Simulation summary

Formula	System	Functional	Remark	Result
hydrolytic Si–Cl scission in Si(OH)3-Cl by H3O⁺ under acidic aqueous conditions	extra explicit waters: 3, etchant: 1 M, mechanism: associative	DLPNO-CCSD(T)/CBS//B3LYP-D4 plus ωB97M-V/SMD solvation	this method missed its lab check; probably too high, as the hydronium must stay beside the bond	Gibbs free energy of association of the separated reactants into the reactant complex at 25 °C 33.7 kJ mol⁻¹; ΔG‡(TS1) vs. separated reactants (Si–O formation, 25 °C) 70.1 kJ mol⁻¹; ΔG(INT) vs. separated reactants (adduct, 25 °C) 61.9 kJ mol⁻¹; Gibbs free energy of TS2 (Si–Cl bond cleavage with H transfer) relative to the separated reactants at 25 °C 66.7 kJ mol⁻¹; relative Gibbs energy of the post-reaction complex (25 °C, separated reactants as zero) 32.3 kJ mol⁻¹
Si(SiH3)(SnH3)(OH)-SiH3 + H2O2 reaction in water (Si-Si bond oxidation, SiGeSn cluster model)	microsolvated by 3 additional waters, 1 mol/L etchant, concerted oxidation	LC-ωPBE-D3(BJ)/SMD//B3LYP-D4	this method missed its lab check	Gibbs free energy of association of the separated reactants into the reactant complex at 25 °C 21.2 kJ mol⁻¹; Gibbs energy of the transition state relative to the separated reactants (2 Si-O bonds form, Si-Si breaks, O-O breaks and 4 H transfers, 25 °C) 167.2 kJ/mol; relative Gibbs energy of the post-reaction complex (25 °C, separated reactants as zero) -488.1 kJ mol⁻¹